## Ag1 Cs2 Se8 U3 in No. 8
r2SCAN+rVV10 results
distance between the nearest silver and selenium atoms: 2.67 Å
distance between the nearest uranium and selenium atoms: 2.76 Å
distance between the nearest cesium and selenium atoms: 3.54 Å

## Cs(C2HO4)(C2H2O4)·2H2O in P-1
r2SCAN+rVV10 results
elastic tensor component C11: 27.3 GPa
elastic tensor component C12: 16.0 GPa
elastic tensor component C13: 16.3 GPa
elastic tensor component C22: 50.9 GPa
elastic tensor component C23: 22.9 GPa
elastic tensor component C33: 49.1 GPa

## Bi1 Na2 S4 Sb1 in No. 10
r2SCAN results
electron effective mass: 0.29 m_0

## Cu2 Ge1 Mn1 S2 Te2 in No. 42
r2SCAN results
electron effective mass: 0.53 m_0

## MgHgSe2 in Pna21
r2SCAN+rVV10 results
electron density-of-states effective mass: 0.15 m_0
conduction band effective density of states N_c at 300 K: 1.4e+18 cm⁻³
E_CB2 − E_CB1: 1.04 eV
effective hole mass: 1.4 m_0
valence band DOS mass: 1.7 m_0
effective density of states for holes at T = 300 K: 5.8e+19 cm⁻³

## η-Mo4Ni2C
r2SCAN results
elastic tensor component C11: 482 GPa
elastic tensor component C12: 193 GPa
elastic tensor component C44: 126 GPa

## K1 N3 O4 in No. 14
r2SCAN results
Bader volume averaged over K sites: 19.5 Å³
Bader volume averaged over N sites: 8.5 Å³
Bader volume averaged over O sites: 15.5 Å³

## Dy2 Ho1 Li3 Se6 in No. 12
r2SCAN results
splitting of the top two valence bands: 0.01 eV

## Li6 P4 W1 in No. 186
r2SCAN results
formation energy per atom: -0.69 eV per atom

## H3 Ni1 Ti1 in No. 63
r2SCAN results
EFG V_zz (Ti): 1.89 ×10²¹ V/m²
EFG asymmetry parameter η at the Ti site: 0.79
abs(C_Q) for Ti: 11.3 MHz
highest ν_NQR(Ti): 2.25 MHz
EFG V_zz (Ni): 1.90 ×10²¹ V/m²
EFG asymmetry parameter η at the Ni site: 0.07

## Nd1 Sc1 Si1 in No. 139
r2SCAN results
interband part of Im ε(ω) at a photon energy of 3 eV: 11
interband part of Im ε(ω) at a photon energy of 5 eV: 9.0

## Au1 Ba1 in No. 221, 197Au Mössbauer spectrum
r2SCAN results
nuclear quadrupole splitting of Au: 0.00 mm/s

## Cu1 Ga1 Pd1 Pt1 in No. 47
r2SCAN results
elastic tensor component C11: 244 GPa
elastic tensor component C12: 166 GPa
elastic tensor component C13: 155 GPa
elastic tensor component C22: 281 GPa
elastic tensor component C23: 144 GPa
elastic tensor component C33: 275 GPa

## Co1 Ga8 Gd2 in No. 123
r2SCAN results
Fermi-level density of states: 0.35 per eV per atom

## Ca3MgSn12 in P4/mmm
r2SCAN results
Ca 3d contribution to N(E_F) in states per eV per Ca atom: 0.24
Sn 5s contribution to N(E_F) in states per eV per Sn atom: 0.042
Sn 5p contribution to N(E_F) in states per eV per Sn atom: 0.29

## Sb2 Sc1 Te6 Tl3 in No. 12
r2SCAN+rVV10 results
formation energy per atom: -0.52 eV per atom

## Al1 Sb2 Ti6 in No. 189
r2SCAN results
Bader volume averaged over Ti sites: 13.5 Å³
Bader volume averaged over Al sites: 22.8 Å³
Bader volume averaged over Sb sites: 30.7 Å³

## B2 Nb2 Os1 in No. 128
r2SCAN results
unscreened plasma energy of the conduction electrons: 3.05 eV
solar absorptance at zero transmittance: 43 %
luminous transmittance of a 10 nm thick film: 20 %
spectral width of the hyperbolic regime: 0.00 eV
interband ε_2 averaged over 800–2500 nm: 44

## Np1 Rb2 S6 Y2 in No. 12
r2SCAN+rVV10 results
distance between the nearest neptunium and sulfur atoms: 2.70 Å
distance between the nearest yttrium and sulfur atoms: 2.75 Å
distance between the nearest rubidium and sulfur atoms: 3.34 Å

## F6 Pd1 Ru1 in No. 148
r2SCAN shifted to the HSE06 gap results
computed E_onset − E_g: 0.06 eV
optical absorption edge at 10 μm⁻¹ (direct transitions only): 2.82 eV
direct-transition absorption coefficient α(589 nm): 0.00 per μm
ideal solar cell efficiency η (thickness L = 0.5 μm, direct absorption): 14.3 %

## BiScMoO6 in P-31c
r2SCAN results
splitting of the top two valence bands: 1.11 eV

## La1 N4 Zn1 Zr2 in No. 63
r2SCAN results
computed electronic band gap: 0.00 eV

## Br6 Gd1 Rh1 in No. 5
r2SCAN+rVV10 results
in-plane hole effective mass: 3.7 m_0
valence band DOS mass: 3.3 m_0
effective density of states for holes at T = 300 K: 1.5e+20 cm⁻³
ΔE to next VB (same spin): 0.22 eV
energy distance to the opposite-spin VBM: 0.03 eV

## Ge1 La4 S2 Te1 in No. 10
r2SCAN+rVV10 results
reflectance at 450 nm: 27 %
reflectance at 550 nm: 26 %
reflectance at 633 nm: 29 %
reflectance at 650 nm: 30 %

## Br8 Na1 Sn2 V1 in No. 10
HSE06 results
computed minimum direct energy gap: 1.66 eV
computed E_g (with SOC): 1.64 eV

## α-MnTe
r2SCAN+rVV10 results
E above hull: 12 meV/atom
E_coh per atom: 3.54 eV per atom
mass density: 6.31 g/cc
formation energy with SOC: -0.546 eV per atom
lab value: cohesive energy 585 kJ/mol (heats of formation), density 6 g/cm³ (hexagonal, 298 K), formation enthalpy -26.2 kcal/mol (298 K, vaporisation measurements)

## Ho5 Pd1 Sb2 in No. 62
r2SCAN+rVV10 results
remark: 4f levels left out
density of states at the Fermi energy including spin-orbit interaction: 0.58 per eV per atom

## Ag2 Ba1 S1 Si1 Te3 in No. 8
r2SCAN+rVV10 results
hole effective mass along b: 0.35 m_0
hole eff. mass (17° from bc-plane normal): 0.42 m_0
effective mass of holes at 17° to the c-axis: 0.57 m_0

## Br4 Ga1 Tl1 in No. 14
r2SCAN+rVV10 results
cell volume per atom: 32.6 Å³/atom

## Co1 Hf4 Ni1 in No. 97
r2SCAN results
elastic tensor component C11: 187 GPa
elastic tensor component C12: 165 GPa
elastic tensor component C13: 85.5 GPa
elastic tensor component C33: 153 GPa
elastic tensor component C44: 39.6 GPa
elastic tensor component C66: 38.9 GPa

## Ru2 Sc3 Sn1 in No. 123
r2SCAN results
distance between the nearest scandium and ruthenium atoms: 2.74 Å
distance between the nearest scandium and tin atoms: 3.05 Å

## Ba1 Co3 La2 O9 in No. 147
r2SCAN+U results
3d orbital population per Co atom (occupied states): 7.0
occupied Co 3d band center relative to the Fermi level: -3.56 eV
2p orbital population per O atom (occupied states): 5.0
occupied O 2p band center relative to the Fermi level: -2.64 eV